Simulation summary

* ordered In0.8Al0.2P0.4Sb0.6 [Imm2, orthorhombic], lattice fixed to that of In4AlAs2Sb3: DFT (r2SCAN) mean nearest-neighbour distance 2.698 Å, average P-site bond length (4 nearest neighbors) 2.615 Å
* Nb3V2Te4 [Cm], on the lattice of Ta2Nb3Te4: DFT-PBEsol mean nearest-neighbour distance 2.746 Å, average V-site bond length (7 nearest neighbors) 2.782 Å
* SnBi2PbO6 [R3], on the lattice of FeBi2PbO6: DFT-PBEsol mean nearest-neighbour distance 2.133 Å, average Sn-site bond length (6 nearest neighbors) 2.066 Å
* Ni3Pd3Sn2 [P21/m, monoclinic], +1.5% shear deformation between [001] and [010]: DFT (r2SCAN) mean nearest-neighbour distance 2.602 Å, minimum first-shell distance around Sn 2.550 Å, maximum first-shell Sn–neighbour separation r_max 3.248 Å
* AlGeSb [P-3m1, trigonal], lattice fixed to that of GaGeSb: DFT (r2SCAN) mean nearest-neighbour distance 2.574 Å, average Al-site bond length (4 nearest neighbors) 2.609 Å
* AgSn2InTe4 [P2/m, monoclinic], under biaxial strain of +3% in the (100) plane, other dimensions fixed: DFT (r2SCAN) mean nearest-neighbour distance 3.120 Å, minimum first-shell distance around In 3.108 Å, maximum first-shell In–neighbour separation r_max 3.139 Å
* Hf2Nb3Te4 [Cm, monoclinic], +2.4% shear deformation between [001] and [010]: DFT (r2SCAN) mean nearest-neighbour distance 2.847 Å, minimum first-shell distance around Nb 2.833 Å, maximum first-shell Nb–neighbour separation r_max 3.068 Å
* VWCN [P3m1], on the lattice of NbWCN: DFT (r2SCAN) mean nearest-neighbour distance 2.152 Å, average V-site bond length (6 nearest neighbors) 2.187 Å
* Ge2Sn3C3 [Pm, monoclinic], uniaxial strain ∥ [100]: +1.5%, transverse dimensions constant: DFT (r2SCAN) mean nearest-neighbour distance 1.979 Å, minimum first-shell distance around C 1.539 Å, maximum first-shell C–neighbour separation r_max 2.261 Å